Computed values

cubic Sc2O3 (space group Ia-3), F on O's site next to F on O's site, charge -2, atom: Sc with 4 O at 2.05 to 2.27 Å and 1 F at 2.13 Å, 1.9 Å from the defect
functional: PBEsol ΔSCF on r2SCAN geometries
remark: such values missed their lab check, which had only other elements
core-level Sc 2p binding-energy shift (relative to the same site in the perfect crystal): -2.70 eV
core-level Sc 2p binding-energy shift (relative to the mean over Sc's sites in the perfect crystal): -2.72 eV